Calculated properties

[GGA-PBEsol] SiO2(101) (α-cristobalite, 4.9 single silanols/nm²), band of the antisymmetric deformation of CH3 bonded to O (6 modes per cell) at the reacting site before the step O-Hf(OMe)3* → O-HfH(OMe)2* + H2C=O (earlier: Hf(OMe)4 monomer binds at O-H and loses OMe as MeOH), computational cell 1.6 nm² in area (remark: such values missed their lab check in r2SCAN+rVV10): intensity-weighted mean harmonic frequency = 1423 cm-1